K2HfWF12 (Cmmm)
functional: PBE
computed band gap: 1.82 eV